Crystal & Space group & Functional & Result \\
\hline
Ge3Se2Te & #11 & r²SCAN+rVV10 shifted to the HSE06 gap & refractive index at long wavelengths 4.04; electronic permittivity 16.3; refractive index at 589 nm 4.86; birefringence at long wavelengths 0.233; birefringence at 589 nm 0.453; onset of direct absorption at 1 per μm 1.27 eV \\
C10H14CuN4O12 & #2 & r²SCAN+rVV10 shifted to the HSE06 gap & refractive index at long wavelengths 1.64; electronic permittivity 2.70; refractive index at 589 nm 1.66; birefringence at long wavelengths 0.345; birefringence at 589 nm 0.365; Abbe number 45 \\
CsFeMo2O8 & P-3 & r²SCAN+U shifted to the HSE06 gap & refractive index at long wavelengths 1.89; electronic permittivity 3.57; refractive index at 589 nm 1.94; birefringence at long wavelengths 0.011; birefringence at 589 nm 0.008; Abbe number 22 \\
EuO4Sc2 & #227 & r²SCAN shifted to the HSE06 gap & refractive index at long wavelengths 2.18; electronic permittivity 4.75; refractive index at 589 nm 2.40; onset of direct absorption at 1 per μm 1.82 eV; calculated onset above band gap 0.16 eV; onset of direct absorption at 10 per μm 2.67 eV \\
AtBr3Tl4 & #65 & r²SCAN+rVV10 shifted to the HSE06 gap & refractive index at long wavelengths 2.32; electronic permittivity 5.37; refractive index at 589 nm 2.50; birefringence at long wavelengths 0.007; birefringence at 589 nm 0.011; onset of direct absorption at 1 per μm 2.57 eV \\
1212-type Ba2Cu2O7PrTl & - & r²SCAN shifted to the HSE06 gap & refractive index at long wavelengths 2.36; electronic permittivity 5.57; refractive index at 589 nm 2.62; birefringence at long wavelengths 0.201; birefringence at 589 nm 0.397; onset of direct absorption at 1 per μm 2.41 eV \\
MnO6Pd3 & #65 & r²SCAN+U shifted to the HSE06 gap & refractive index at long wavelengths 3.62; electronic permittivity 13.1; refractive index at 589 nm 3.81; birefringence at long wavelengths 0.247; birefringence at 589 nm 0.780; onset of direct absorption at 1 per μm 1.03 eV \\
Ag2BaF8Zr & #10 & r²SCAN shifted to the HSE06 gap & refractive index at long wavelengths 1.58; electronic permittivity 2.49; refractive index at 589 nm 1.59; birefringence at long wavelengths 0.034; birefringence at 589 nm 0.035; Abbe number 62 \\